Simulation summary

According to LDA, Nb2VN3 (space group P-6m2, No. 187) has a D(E) averaged from about 0.4 eV below to about 0.4 eV above EF of 0.214 states/eV per atom. According to WC, a Nb_{Ti}^0 center in TiNb2Mo4 (space group Cm, No. 8) (28-atom cell) has a D(E) averaged from about 0.4 eV below to about 0.4 eV above EF of 0.787 states/eV per atom. According to r2SCAN, ordered Pb2Sn0.25Si0.25Ge0.5 (space group I4/mmm, No. 139) has a D(E) averaged from about 0.4 eV below to about 0.4 eV above EF of 0.385 states/eV per atom and an excess enthalpy over a mechanical mixture of P4/mmm Pb4SiGe and P4/mmm Pb4SnGe of 0.256 meV atom⁻¹. According to PBEsol, a F_{N} center (next to 2 Hf and 4 Zr) in HfZr5N6 (space group C2/m, No. 12) (16.7% F) has a D(E) averaged from about 0.4 eV below to about 0.4 eV above EF of 0.373 states/eV per atom. According to PBEsol, a Cd_{Li} center (site 2 of 6) in Li3Mg2 (space group P3m1, No. 156) (1 in 24) has a D(E) averaged from about 0.4 eV below to about 0.4 eV above EF of 0.436 states/eV per atom. According to LDA, a Vac_{Hf}^0 center in ordered Hf0.5Ti0.5Se2 (space group P-3m1, No. 164) (24-atom cell) has a D(E) averaged from about 0.4 eV below to about 0.4 eV above EF of 0.538 states/eV per atom. According to PBEsol, a Cu_{i}^0 center in Al2Cu (space group P-3m1, No. 164) (27-atom cell) has a D(E) averaged from about 0.4 eV below to about 0.4 eV above EF of 0.269 states/eV per atom. At the LDA level, 1T-CrTe2 (space group P-3m1) shows a D(E) averaged from about 0.4 eV below to about 0.4 eV above EF of 0.525 states/eV per atom, a spin polarisation near the Fermi level of 47.80 % and a maximum local spin moment of 3.063 Bohr magnetons. At the LDA level, a Vac_{C}^0 center in Ti2C (dititanium carbide) (space group Fd-3m, No. 227) (24-atom cell) shows a D(E) averaged from about 0.4 eV below to about 0.4 eV above EF of 0.728 states/eV per atom. At the LDA level, a Nb_{S}^0 center (next to 2 Mo and 1 W) in NbW2MoS8 (space group Pmm2, No. 25) (24-atom cell) (remark: doubtful) shows a D(E) averaged from about 0.4 eV below to about 0.4 eV above EF of 0.282 states/eV per atom. According to PBE, a Vac_{Y}^0 center in B1 yttrium monobismuthide (32-atom cell) has a D(E) averaged from about 0.4 eV below to about 0.4 eV above EF of 0.294 states/eV per atom. At the PBE level, MnW (space group Pm-3m, No. 221) shows a D(E) averaged from about 0.4 eV below to about 0.4 eV above EF of 1.255 states/eV per atom, a spin polarisation near the Fermi level of 34.98 % and a maximum local spin moment of 0.406 Bohr magnetons.